{"compound": "dipolar dissociation (DD) channel e⁻ + CuF(NH2) → F⁻ + [Cu(NH2)]⁺ + e⁻ (gas phase)", "method": "B2GP-PLYP-D3(BJ)//ωB97X-D3(BJ)", "remark": "not checked against measurements; the double hybrid and the other functionals disagree", "thermochemical threshold energy at 0 K [eV]": 8.01}
{"compound": "the gas-phase dissociative ionization e⁻ + MoF3(NH2) → MoF3 + NH2⁺ + 2 e⁻", "method": "r2SCAN-D4//ωB97X-D3(BJ)", "remark": "not checked against measurements", "thermochemical threshold energy at 0 K [eV]": 14.02}
{"compound": "gas-phase reaction e + NbI5 → NbI4 + I⁺ + 2e", "method": "B2GP-PLYP-D3(BJ)//ωB97X-D3(BJ)", "remark": "not checked against measurements; includes a large, rough spin-orbit shift", "thermochemical threshold energy at 0 K [eV]": 12.01}
{"compound": "gas-phase dissociative ionization e⁻ + GeCl2(OiPr) → GeCl2 + OiPr⁺ (rearranged) + 2 e⁻", "method": "r2SCAN-D4//ωB97X-D3(BJ)", "remark": "not checked against measurements", "thermochemical threshold energy at 0 K [eV]": 7.49}
{"compound": "gas-phase dissociative ionization e⁻ + V(NEtMe)4 → V(NEtMe)3 + NEtMe⁺ (rearranged) + 2 e⁻", "method": "B2GP-PLYP-D3(BJ)//ωB97X-D3(BJ)", "remark": "not checked against measurements", "thermochemical threshold energy at 0 K [eV]": 8.44}
{"compound": "the gas-phase dissociative ionization e⁻ + HOBr → BrO + H⁺ + 2 e⁻", "method": "ωB97M-V//ωB97X-D3(BJ)", "remark": "not checked against measurements", "thermochemical threshold energy at 0 K [eV]": 17.56}
{"compound": "the gas-phase dissociative ionization e⁻ + SiHCl2 → SiHCl⁺ + Cl + 2 e⁻", "method": "r2SCAN-D4//ωB97X-D3(BJ)", "remark": "not checked against measurements", "thermochemical threshold energy at 0 K [eV]": 12.58}
{"compound": "the gas-phase dissociative ionization e⁻ + Ru(Me-amd)(CO)2 → Ru(Me-amd)(CO) + CO⁺ + 2 e⁻", "system": "Me-amd: N,N'-dimethylacetamidinato", "method": "PBE0-D3(BJ)//ωB97X-D3(BJ)", "remark": "not checked against measurements", "thermochemical threshold energy at 0 K [eV]": 16.43}
{"compound": "gas-phase dissociative ionization e⁻ + CuCl(PMe3) → Cu(PMe3)⁺ + Cl + 2 e⁻", "method": "ωB97M-V//ωB97X-D3(BJ)", "remark": "not checked against measurements", "thermochemical threshold energy at 0 K [eV]": 10.22}
{"compound": "gas-phase reaction e + C2F5I → CF2ICF2 + F⁺ + 2e", "system": "parent molecule: pentafluoroiodoethane", "method": "r2SCAN-D4//ωB97X-D3(BJ)", "thermochemical threshold energy at 0 K [eV]": 22.57}
{"compound": "gas-phase dissociative ionization e⁻ + TaCl4(NHtBu) → TaCl4 + NHtBu⁺ (rearranged) + 2 e⁻", "method": "B2GP-PLYP-D3(BJ)//ωB97X-D3(BJ)", "remark": "not checked against measurements", "thermochemical threshold energy at 0 K [eV]": 8.58}
{"compound": "the gas-phase ion-pair formation e⁻ + SH(OMe) → SH⁻ + OCH3⁺ (rearranged) + e⁻", "method": "PBE0-D3(BJ)//ωB97X-D3(BJ)", "remark": "not checked against measurements", "thermochemical threshold energy at 0 K [eV]": 7.57}